DFT results

NiPtCuAl in F-43m, No. 216 by r²SCAN → ε′(633 nm) -3.6, imaginary part of the dielectric function at 633 nm 14